{"compound": "Zn₂Al₃MnS₈", "space_group": "R3̄m", "method": "BLYP", "density of states N(E) averaged over approximately E_F ± 0.4 eV [states/eV per atom]": 0.235, "near-E_F spin polarization [%]": 16.08, "largest local spin magnetic moment μ_spin [μ_B]": 3.625}
{"compound": "Hf₂RuSi₂", "space_group": "C2/m", "system": "neutral Ru-site vacancy (V_Ru), 30 atoms per supercell", "method": "r2SCAN meta-GGA", "density of states N(E) averaged over approximately E_F ± 0.4 eV [states/eV per atom]": 0.457}
{"compound": "CrPt₆Au", "space_group": "P4/mmm", "system": "Ga dopant on a Pt site (Ga_Pt) (next to 4 Au and 8 Pt), site fraction 1/24", "method": "r²SCAN+rVV10", "density of states N(E) averaged over approximately E_F ± 0.4 eV [states/eV per atom]": 0.947, "near-E_F spin polarization [%]": 27.72, "largest local spin magnetic moment μ_spin [μ_B]": 2.892}
{"compound": "full-Heusler TiCo₂Ga", "system": "Cu dopant on a Co site (Cu_Co), site fraction 1/16", "method": "r2SCAN meta-GGA", "density of states N(E) averaged over approximately E_F ± 0.4 eV [states/eV per atom]": 0.376, "near-E_F spin polarization [%]": 55.77, "cell spin magnetic moment [μ_B]": 10.03, "largest local spin magnetic moment μ_spin [μ_B]": 1.052}
{"compound": "Y₂Hf₂N₃", "space_group": "C2/m", "system": "neutral Y-site vacancy (V_Y), 35 atoms per supercell", "method": "r2SCAN meta-GGA", "density of states N(E) averaged over approximately E_F ± 0.4 eV [states/eV per atom]": 0.360}
{"compound": "BaAg10Zn2", "space_group": "P-1", "system": "neutral H interstitial, 26-atom cell", "method": "r2SCAN meta-GGA", "density of states N(E) averaged over approximately E_F ± 0.4 eV [states/eV per atom]": 0.291}
{"compound": "Ti2Ni", "space_group": "Fd-3m", "system": "Mo substituting for Ti (6-fold site), 1 in 16", "method": "HSE12", "density of states N(E) averaged over approximately E_F ± 0.4 eV [states/eV per atom]": 0.406}
{"compound": "PtCu₃", "space_group": "I4/mmm", "system": "Pd dopant on a Cu site (Pd_Cu) (site 2 of 2), site fraction 1/24", "method": "HSE06 hybrid DFT", "density of states N(E) averaged over approximately E_F ± 0.4 eV [states/eV per atom]": 0.256}
{"compound": "Fe₅Si", "space_group": "P3̄m1", "system": "Al dopant on a Si site (Al_Si), site fraction 1/6", "method": "r2SCAN meta-GGA", "density of states N(E) averaged over approximately E_F ± 0.4 eV [states/eV per atom]": 0.632, "near-E_F spin polarization [%]": -35.22, "cell spin magnetic moment [μ_B]": 69.67, "largest local spin magnetic moment μ_spin [μ_B]": 2.549}
{"compound": "La5Ga2", "space_group": "C2/c", "method": "HSE06 hybrid DFT", "density of states N(E) averaged over approximately E_F ± 0.4 eV [states/eV per atom]": 0.895}
{"compound": "Nb₃Ru₅B₂", "space_group": "P4/mbm", "method": "r²SCAN+rVV10", "density of states N(E) averaged over approximately E_F ± 0.4 eV [states/eV per atom]": 0.253}
{"compound": "CaY₂InN", "space_group": "P4/mmm", "method": "TASK", "density of states N(E) averaged over approximately E_F ± 0.4 eV [states/eV per atom]": 0.119}
{"compound": "Mo₃VS₄Te₄", "space_group": "Pm", "system": "As dopant on a Te site (As_Te) (site 3 of 4), site fraction 1/8", "method": "rVV10", "density of states N(E) averaged over approximately E_F ± 0.4 eV [states/eV per atom]": 0.606}
{"compound": "ZrZn₂Al₅", "space_group": "P1̄", "method": "HSE06 hybrid DFT", "density of states N(E) averaged over approximately E_F ± 0.4 eV [states/eV per atom]": 0.242}
{"compound": "SrLaRu₂Ge₂", "space_group": "P4mm", "method": "HISS", "density of states N(E) averaged over approximately E_F ± 0.4 eV [states/eV per atom]": 0.487}
{"compound": "Zr3Cu4Ge2", "space_group": "P31m", "method": "DFT (PBEsol)", "density of states N(E) averaged over approximately E_F ± 0.4 eV [states/eV per atom]": 0.386}